Calculated properties

Within PBEsol, Ni at the Pt position in tetragonal MgPt2Ga (P4/mmm) (1 of 16 replaced) is found to have a substitutional energy of 0.9 eV.
Te at the Se position (4-fold site) in monoclinic Bi2Se3O10 (C2/c) (1 of 6 replaced) was studied in PBEsol, where its substitutional energy equals 0.3 eV.
Within MACE-MPA-0 (machine-learned potential), Cu at the Ga position in L12 Fe3Ga (Pm-3m) (1 of 8 replaced) is found to have a substitutional energy of 0.9 eV.
Within MACE-MPA-0 (machine-learned potential), Mn at the Mo position in trigonal TiNbMo (P3m1) (1 of 9 replaced) is found to have a substitutional energy of 0.1 eV.
Within PBEsol, Cd at the Cu position in orthorhombic Cu2GeS3 (copper germanium sulphide) (Imm2) (1 of 10 replaced) is found to have a substitutional energy of 0.1 eV.
Within HSE06, Co at the Rh position (site 1 of 2) in orthorhombic Ca2Rh4NiB4 (Fmmm) (1 of 12 replaced) is found to have a substitutional energy of 1.6 eV.
As at the P position in trigonal PNO (P32) (1 of 18 replaced) was studied in SevenNet-0+D3(BJ) (machine-learned potential) (remark: doubtful: the cell isn't fully relaxed), where its substitutional energy equals 3.3 eV.
Within rVV10, Bi at the Te position (site 2 of 2) in hexagonal WMo2Se2Te4 (P-6m2) (1 of 16 replaced) is found to have a substitutional energy of 1.3 eV.